{"compound": "Zr2CSn MAX phase", "space_group": "P63/mmc, no. 194", "system": "point defect C_{i} (q = 0), 32-atom cell, from the pure elements", "method": "r²SCAN+D3(BJ)", "remark": "doubtful: it includes the strain energy of another functional's geometry", "formation energy [eV]": 2.18}